First-principles data

- BBe4C in P4/mmm: anisotropic Eliashberg theory in PBEsol superconducting temperature by anisotropic Eliashberg theory 0.7 K
- C2CsF21Hf6N4 in C2/m: r2SCANh volume 15.9 Å³ per atom
- (114) BeSb2Si surface in I-42d: r2SCAN+rVV10 surface energy 0.97 J/m²
- O'3-NaNiO2 in C2/m, temperature: 300: Boltzmann equation in r2SCAN+U mean width of the phonons, as a share of their frequency, in r2SCAN+U at 300 K 1.6 %, share of the lattice thermal conductivity that is tunnelling between modes at 300 K by the Boltzmann equation in r2SCAN+U 1.00 %
- Sc5Si2S3 in C2/m, (001) surface: r2SCAN work function 3.41 eV
- silver indium molybdate in P2/c, temperature: 300: HSE06 lattice thermal conductivity in its best direction at 300 K by the Boltzmann equation in HSE06 2.35 W/(m K), mean lattice thermal conductivity with one isotope of each element at 300 K by the Boltzmann equation in HSE06 1.49 W/(m K), share of the heat-carrying phonons' scattering that is by four-phonon collisions at 300 K by the Boltzmann equation in HSE06 10.9 %, free path beyond which half of the heat is carried at 300 K by the Boltzmann equation in HSE06 3.9 nm, lattice thermal conductivity along a at 300 K by the Boltzmann equation in HSE06 0.95 W/(m K), lattice thermal conductivity along b at 300 K by the Boltzmann equation in HSE06 1.14 W/(m K)
- KTlIn2TeSe3 in C2: r2SCAN+rVV10 volume 29.3 Å³ per atom
- CeHfO4 in P2/c, temperature: 300: Boltzmann equation in PET-OMat, on a structure that the potential relaxed and DFT didn't share of the lattice thermal conductivity that is tunnelling between modes at 300 K by the Boltzmann equation in a learned potential 9.88 %, share of the heat-carrying phonons' scattering that is by four-phonon collisions at 300 K by the Boltzmann equation in a learned potential 4.0 %, free path beyond which half of the heat is carried at 300 K by the Boltzmann equation in a learned potential 10.6 nm, lattice thermal conductivity along a at 300 K by the Boltzmann equation in a learned potential 4.64 W/(m K), lattice thermal conductivity along b at 300 K by the Boltzmann equation in a learned potential 3.45 W/(m K), lattice thermal conductivity along c at 300 K by the Boltzmann equation in a learned potential 4.65 W/(m K)
- Rb12Se19Th6 in P1: r2SCAN+rVV10 formation energy -1.76 eV per atom
- AgIn2NaSe4 in R-3m: r2SCAN density 6.03 g/cm³, energy above competing phases 32 meV/atom, cohesive energy 3.10 eV/atom
- Cu2Li4Te3 in P-3m1: Meep, on r2SCAN+D4 with the gap of HSE06 wire-grid extinction ratio at 248 nm 39.5 dB, wire-grid transmittance at 248 nm 40 %
- TiRuTe in F-43m, temperature: 300: Boltzmann equation in PET-MAD, on a structure that the potential relaxed and DFT didn't share of the lattice thermal conductivity that is tunnelling between modes at 300 K by the Boltzmann equation in a learned potential 0.00 %, share of the heat-carrying phonons' scattering that is by four-phonon collisions at 300 K by the Boltzmann equation in a learned potential 6.0 %, free path beyond which half of the heat is carried at 300 K by the Boltzmann equation in a learned potential 62.3 nm, lattice thermal conductivity along a at 300 K by the Boltzmann equation in a learned potential 18.61 W/(m K), lattice thermal conductivity along b at 300 K by the Boltzmann equation in a learned potential 18.61 W/(m K), lattice thermal conductivity along c at 300 K by the Boltzmann equation in a learned potential 18.61 W/(m K)